DFT results

| formula | theory | remark | result |
|---|---|---|---|
| amorphous Zn72Mg28 oxide | r2SCAN+rVV10 | a learned potential made the glass | mass density 4.786 g/cc; Young modulus 96.5 GPa; mean cationic coordination number ⟨CN⟩ 4.13; average bond length 1.983 Å; energy of formation ΔEf -1.87 eV/atom |
| a-Se-Ga-Ge (30 at.% Ga and 28 at.% Ge, balance Se) | r2SCAN with HSE06's shift | a learned potential made the glass | real part of the refractive index at 1550 nm 3.333 |
| a-Ti-Bi-O (cation ratio Ti:Bi = 85:15) | r2SCAN+rVV10 | a learned potential made the glass | mass density 4.857 g/cc; Young modulus 110 GPa; mean cationic coordination number ⟨CN⟩ 5.75; average bond length 2.013 Å; energy of formation ΔEf -3.06 eV/atom |
| a-In-Ga-Mg-Zn-O (cation ratio In:Ga:Mg:Zn = 66:19:8:7) | r2SCAN with HSE06's shift | a learned potential made the glass | real part of the refractive index at 633 nm 2.068 |
| a-Si15.3Sr15.3Ta8.7O46.7N14 | a learned potential | - | mass density 4.691 g/cc; atomic number density 65.96 atoms/nm³; mean cationic coordination number 5.393 |
| amorphous Ta62Sr38 oxide | r2SCAN+rVV10 | a learned potential made the glass | mass density 6.803 g/cc; Young modulus 77.0 GPa; mean cationic coordination number ⟨CN⟩ 6.32; average bond length 2.244 Å; energy of formation ΔEf -3.21 eV/atom |
| a-Si28.3Zr8O45.9N17.8 | r²SCAN | a learned potential made the glass | static relative permittivity 8.29 |
| a-Al-P-Si-O (cation ratio Al:P:Si = 78:12:10) | r2SCAN with HSE06's shift | a learned potential made the glass | calculated Tauc band gap 6.07 eV; real part of the refractive index at 633 nm 1.606 |
| a-Ta-Ti-O (cation ratio Ta:Ti = 60:40) | r²SCAN | a learned potential made the glass | static relative permittivity 23.8 |
| a-Hf-Lu-Al-Si-O (cation ratio Hf:Lu:Al:Si = 35:29:20:16) | r²SCAN | a learned potential made the glass | static relative permittivity 12.9 |
| amorphous Sn71Ga15In14 oxide | r²SCAN | a learned potential made the glass | static relative permittivity 14.1 |
| a-Se-As-Ag (39 at.% As and 13 at.% Ag, balance Se) | r2SCAN with HSE06's shift | a learned potential made the glass; this method failed a lab check: Tauc gap, between like materials | calculated Tauc band gap 1.07 eV |
| Zr-Y metallic glass (33 at.% Y, balance Zr) | r²SCAN | a learned potential made the glass | mass density 5.712 g/cc; average atomic coordination 12.0; average bond length 3.324 Å; energy of formation ΔEf 0.163 eV/atom |
| a-Se-Ge-Te (32 at.% Ge and 16 at.% Te, balance Se) | r2SCAN with HSE06's shift | a learned potential made the glass | real part of the refractive index at 1550 nm 2.770 |
| a-Se-Sb-Sn (16 at.% Sb and 9 at.% Sn, balance Se) | r2SCAN+rVV10 | a learned potential made the glass | mass density 4.867 g/cc; Young modulus 17.5 GPa; average bond length 2.555 Å; energy of formation ΔEf -0.119 eV/atom |
| a-Ta-Ba-Bi-O (cation ratio Ta:Ba:Bi = 68:21:11) | r²SCAN | a learned potential made the glass | static relative permittivity 19.6 |
| a-Si-Mg-Al-O (cation ratio Si:Mg:Al = 64:29:7) | r²SCAN | a learned potential made the glass | static relative permittivity 5.86 |
| a-Si-Mg-Al-O (cation ratio Si:Mg:Al = 83:10:7) | r2SCAN+rVV10 | a learned potential made the glass | mass density 2.322 g/cc; Young modulus 68.2 GPa; mean cationic coordination number ⟨CN⟩ 4.03; average bond length 1.674 Å; energy of formation ΔEf -2.96 eV/atom |
| a-S-Se-As (37 at.% Se and 23 at.% As, balance S) | r2SCAN+rVV10 | a learned potential made the glass | mass density 3.480 g/cc; Young modulus 12.4 GPa; average atomic coordination 2.22; average bond length 2.295 Å; energy of formation ΔEf 0.0232 eV/atom |
| a-Al-Si-O (cation ratio Al:Si = 68:32) | r2SCAN+rVV10 | a learned potential made the glass | mass density 2.846 g/cc; Young modulus 118 GPa; mean cationic coordination number ⟨CN⟩ 4.35; average bond length 1.754 Å; energy of formation ΔEf -3.09 eV/atom |
| a-Si27.2Mg15.3O32.7N24.7 | r2SCAN with HSE06's shift | a learned potential made the glass | calculated Tauc band gap 5.20 eV; real part of the refractive index at 633 nm 1.771 |
| a-Se-As-Ge (30 at.% As and 9 at.% Ge, balance Se) | r2SCAN with HSE06's shift | a learned potential made the glass; this method failed a lab check: Tauc gap, between like materials | calculated Tauc band gap 1.52 eV |
| a-Ba-Zr-Te-O (cation ratio Ba:Zr:Te = 34:8:58) | r²SCAN | a learned potential made the glass | static relative permittivity 15.0 |
| a-(Zr0.5Te0.5)O2 | r2SCAN+rVV10 | a learned potential made the glass | mass density 5.341 g/cc; Young modulus 71.3 GPa; mean cationic coordination number ⟨CN⟩ 5.16; average bond length 2.066 Å; energy of formation ΔEf -2.37 eV/atom |